Formula, Symmetry, System, Method, Remark, Result, observed
CaRuSn, P4/nmm, -, rev-vdW-DF2, -, atomic volume 24.0 Å³/atom, -
Sr2AgZn, Fm-3m, -, PBEsol+SOC, -, electronic density of states near the Fermi level (within about 0.2 eV) 0.842 states/eV per atom; mean magnitude of the group velocity on the Fermi surface 5.027 10⁵ m/s, -
LiAgTe, F-43m, -, PBEsol, -, "calculated direct gap E_g,dir 0.319 eV", -
Li4TiS4, I-42m, -, PBEsol+SOC, -, minimum optical phonon frequency ω_min at the Γ point (imaginary modes negative) 110.7 cm^-1, -
CuAgGa4As2Te4, C222, -, PET-OMat-S (machine-learned potential), -, transverse elastic wave velocity in the polycrystal 2.067 km s⁻¹; Θ_D (elastic) 226.5 K, -
1T-HfSe2, P-3m1, -2.4% biaxial strain in the (0001) plane, r2SCAN+D3(BJ), without LO-TO splitting, highest-frequency Γ mode without LO–TO splitting 234 cm^-1, -
RbLiSe, P4/nmm, -, r²SCAN, -, atomic volume 26.5 Å³/atom, -
TaMn3Ge2C2, P3m1, -, r²SCAN, -, minimum optical phonon frequency ω_min at the Γ point (imaginary modes negative) 86.09 cm^-1, -
CaAuAs, P63mc, -, PET-MAD-S 1.6 (machine-learned potential), doubtful, formation enthalpy -0.98 eV/atom, -
SrRu2GeAs, I4mm, -, PET-OMat-S (machine-learned potential), -, bulk modulus B 76 GPa, -
CsScS2, P63/mmc, -4.5% [1-100] uniaxial strain, HISS, -, "calculated direct gap E_g,dir 3.766 eV; elastic strain energy 13.72 meV per atom; uniaxial stress (tension positive) -3.800 GPa", -
BaSrHf2O6, Imm2, -, HISS, doubtful, hole conductivity effective mass (directional harmonic mean) 2.089 m0, -
In2Ga3AlP6, P3m1, -, MS1, -, formation enthalpy -0.38 eV/atom, -
Cs2GeF2Cl4, I4/mmm, -, PBEsol, doubtful, hole conductivity effective mass (directional harmonic mean) 1.522 m0, -
AgGeSiAsP2, P1, -, optB86b-vdW, doubtful: it includes the strain energy of another functional's geometry, formation enthalpy 0.01 eV/atom, -
MgO, P42/mnm, -, LDA, -, ε_∞ (isotropic average) 2.907; direction-averaged n(0) 1.705; birefringence (n_e − n_o) -0.017, "MgO (Fm-3m): refractive index = 1.736 (visible spectrum); MgO (cubic, Fm-3m): electronic permittivity = 2.964"